## wurtzite AlN, Ga-for-Al substitution complexed with a C-for-N substitution, charge 0, spin 1/2, about C1 symmetry
r²SCAN on HSE06 geometries results
spin population summed over all Al atoms: 0.13 electrons
spin population summed over all C atoms: 0.60 electrons
spin population summed over all Ga atoms: 0.00 electrons
spin population summed over all N atoms: 0.28 electrons